[PBEsol] Hf3ZrAl4N8 (space group P-3m1, no. 164) (remark: doubtful: it includes the strain energy of another functional's geometry): enthalpy of mixing ΔH_mix from the P-3m1 end members ZrAlN2 and HfAlN2 = -1.210 meV atom⁻¹